{"formula": "outward diffusion of H at the Al/Ir-terminated IrAl(110) surface", "case": "the most weakly bound atom of an adsorbed layer of 9.8 H atoms/nm² (5 per cell), with the others left on the surface, from its most stable site up to 2.15 Å deep to that on the surface", "xc": "r2SCAN+rVV10 on rescaled rev-vdW-DF2 geometries", "remark": "not checked against measurements; the saddle leads to a state with another adatom moved; not the effective barrier, as the route passes a lower minimum that would trap the atom", "ETS − EIS without zero-point energy [eV]": 0.12}
{"formula": "oxidation of the Si-Ge linkage of the cluster Si(OH)3-GeH3, modelling SiGe, by aqueous CH₃COOOH in the presence of HF", "case": "multi-step oxidation pathway, 3 extra explicit waters, 1 mol L⁻¹ pre-associated etchant", "xc": "ωB97M-V/C-PCM//B3LYP-D4", "remark": "this method missed its lab check; ωB97M-V's barriers for Ge and SiGe are far above those from measured etch rates", "ΔG‡ at 25 °C (maximum rise in G from the reactants or any prior minimum) [kJ mol⁻¹]": 89.2, "log10 of the reaction rate per bond in 1/s from the Eyring equation at 25 °C with the preassociated etchant complex at 1 M": -2.8}